Simulation summary

According to DFT-PBEsol, HfNi₂Si₂ in I4/mmm, #139 has a density of states within about 0.4 eV of the Fermi level of 0.523 states/eV per atom.
According to DFT (LDA), a Cl_S center (site 3 of 3) in S₃TaTeW in P3m1, #156 (dopant: Cl, 16.7%) (remark: doubtful) has a density of states within about 0.4 eV of the Fermi level of 0.218 states/eV per atom.
At the LAK level, a Sn_Mo center in MoN₂Ti in P6̄m2, #187 (dopant: Sn, 12.5%) shows a density of states within about 0.4 eV of the Fermi level of 0.454 states/eV per atom.
At the RPBE level, a B_Si center in C₂SiTa in P3m1, #156 (dopant: B, 11.1%) shows a density of states within about 0.4 eV of the Fermi level of 0.407 states/eV per atom.
According to DFT-r2SCAN, Ta3SiGe5 in C2 has a density of states within about 0.4 eV of the Fermi level of 0.296 states/eV per atom.
At the DFT-r2SCAN level, Pt2Cu2TeS3 in I4/mmm shows a density of states within about 0.4 eV of the Fermi level of 0.503 states/eV per atom.
According to DFT-PBE, CHf₄N₂ in I4/mmm, #139 has a density of states within about 0.4 eV of the Fermi level of 0.420 states/eV per atom.
According to DFT-PBEsol, Bi substituting for Sn (next to 2 C) in SnSi2CGe2 in Cm (16.7% Bi) has a density of states within about 0.4 eV of the Fermi level of 0.218 states/eV per atom.
According to r2SCAN+D3(BJ)-ATM, a N_C center in 211 MAX phase vanadium aluminum carbide (sublattice concentration 1/8) has a density of states within about 0.4 eV of the Fermi level of 0.534 states/eV per atom.
At the AM05 level, a Cr_Nb× center (site 2 of 2) in CrNb₃S₆ in P6₃22, #182 (supercell of 40 atoms) shows a density of states within about 0.4 eV of the Fermi level of 0.294 states/eV per atom, a spin polarisation near the Fermi level of 51.72 %, a net spin moment of the cell of 13.12 μB and a largest spin moment on one atom of 2.825 μB.
According to DFT (LDA), GST124 in R3̄m, #166 has a density of states within about 0.4 eV of the Fermi level of 0.427 states/eV per atom.
According to DFT-PBE, Ge₂TiV in Pmm2, #25 has a density of states within about 0.4 eV of the Fermi level of 0.705 states/eV per atom.
According to r2SCAN+D4, a Zn_Ga center in Ag₃Ga in Pm3̄m, #221 (sublattice concentration 1/8) (remark: doubtful) has a density of states within about 0.4 eV of the Fermi level of 0.324 states/eV per atom.
At the AM05 level, CGeSi₂ in P3m1, #156 shows a density of states within about 0.4 eV of the Fermi level of 0.214 states/eV per atom.
At the r2SCAN+D3(BJ) level, Ti8Si7Ge in P2/m shows a density of states within about 0.4 eV of the Fermi level of 0.537 states/eV per atom.
At the DFT-PBE level, a neutral Pb vacancy (next to 4 Ge) in PbSiGe2 in P3m1 (32-atom cell) shows a density of states within about 0.4 eV of the Fermi level of 0.303 states/eV per atom.
According to SCAN, a Hᵢ× center in L12 AuCu₃ (supercell of 32 atoms) has a density of states within about 0.4 eV of the Fermi level of 0.280 states/eV per atom.
At the DFT-PBEsol level, O₈Ru₃W in R3̄, #148 shows a density of states within about 0.4 eV of the Fermi level of 0.618 states/eV per atom.
At the DFT-PBE level, ClGe₂PZr₂ in P4mm, #99 shows a density of states within about 0.4 eV of the Fermi level of 0.232 states/eV per atom.
According to rSCAN, C₃GeSi₃Sn in Pm, #6 has a density of states within about 0.4 eV of the Fermi level of 0.066 states/eV per atom.
At the DFT (LDA) level, a Bᵢ× center in B₄MgSc in Pmmm, #47 (supercell of 24 atoms) shows a density of states within about 0.4 eV of the Fermi level of 0.198 states/eV per atom.
According to DFT (LDA), N₃NbTa₂ in P6̄, #174 has a density of states within about 0.4 eV of the Fermi level of 0.116 states/eV per atom.
According to DFT-PBE, Cu₅Zn₂ in R3̄m, #166 has a density of states within about 0.4 eV of the Fermi level of 0.291 states/eV per atom.
At the DFT-PBEsol level, a Vac_Au× center (next to 7 In and 1 Sn) in Au₂In₃Sn in R3m, #160 (supercell of 24 atoms) shows a density of states within about 0.4 eV of the Fermi level of 0.366 states/eV per atom.